hexagonal molybdenum phosphide MoP [#187], ruthenium diffusion by exchange with a vacancy, on Mo's site, paired with a vacancy of Mo by PBEsol on r2SCAN geometries (remark: not checked against measurements; a structure wasn't relaxed in its final electronic state; a saddle isn't fully relaxed; activation energies built on it missed their lab check) → Em in the (001) plane 4.09 eV, upper bound on the migration barrier for three-dimensional diffusion 5.77 eV, energy of the highest solute–vacancy exchange transition state above the lowest-energy solute–vacancy pair 2.65 eV
orthorhombic NiSi [#62], diffusion of nickel-site cobalt via nickel vacancies, path: the lowest for long-range travel along one line by DFT-r2SCAN (remark: not checked against measurements) → E_mig 2.70 eV
Al2Ti [Cmmm], Al vacancy, with the a axis shorter than b by RPBE (remark: the same calculation in r2SCAN missed its lab check on diffusion in compounds) → Em (∥ a) 0.98 eV, Ea for diffusion ∥ a, including the formation energy, stoichiometric material at 300 °C 2.57 eV, b-axis migration barrier 1.49 eV, b-axis diffusion activation energy, E_f + Em, stoichiometric crystal at 300 °C 3.08 eV, Em along c 0.98 eV, activation energy for diffusion along c (formation + migration), stoichiometric crystal at 300 °C 2.57 eV
Ni monovacancy on the mixed Ni–Si termination of L1_2-ordered Ni3Si(111), ideal cut by DFT-PBEsol (remark: the same calculation in r2SCAN missed its lab check on pure metals' adatoms) → energy barrier to migration 0.75 eV, activation energy Q for diffusion, formation plus migration, at exact stoichiometry and 300 °C 1.71 eV
sapphire (Al2O3), gallium interstitial migration, path: the lowest for long-range travel, charge +3 by DFT-HSE06 (remark: not checked against measurements) → E_mig 2.82 eV
Si adatom on HfSi(001) (FeB-type, Hf/Si-terminated), ideal cut, lowest-energy termination by RPBE (remark: the same calculation in r2SCAN missed its lab check on pure metals' adatoms; a lower path may exist; this ideal face wouldn't be stable in equilibrium) → Em⊥, migration barrier perpendicular to the [010] direction 1.67 eV
scandium vacancy at the silicon-terminated (110) face of ScSi in the CrB structure, ideal cut, lowest-energy termination by DFT-PBEsol (remark: the same calculation in r2SCAN missed its lab check on pure metals' adatoms; its lowest form is 2 × Si vacancy plus Sc vacancy plus 2 × Si adatom; a lower path may exist; a lower form of the defect may exist; this ideal face wouldn't be stable in equilibrium) → diffusion barrier Em along [001] 2.15 eV, total activation energy of diffusion (E_form + E_mig) in the [001] direction, stoichiometric crystal at 300 °C 3.22 eV, ΔE_mig (∥ [001], relative to lowest metastable state on path) 1.29 eV, transition-state energy relative to the unreconstructed defect for migration along [001] 1.08 eV, Em⊥, migration barrier perpendicular to the [001] direction 6.61 eV, Arrhenius activation energy for diffusion (formation + migration) at right angles to [001], stoichiometric material at 300 °C 7.68 eV
cubic titanium carbide TiC [#225], platinum interstitial migration by PBEsol on r2SCAN geometries (remark: not checked against measurements) → migration barrier in all three dimensions 3.16 eV, solution energy at the highest saddle point, relative to bulk Pt 10.03 eV, energy of the true interstitial relative to the lowest-energy configuration, in which it occupies a host site 3.04 eV, direct interstitial hopping barrier (no intermediate substitutional configuration) 0.47 eV